{"compound": "niobium disulphide", "space_group": "P-3m1, #164", "system": "at 8 GPa", "method": "LDA", "remark": "doubtful: it includes the strain energy of another functional's geometry", "enthalpy relative to the trigonal prismatic (2H) structure [meV/atom]": -10.84}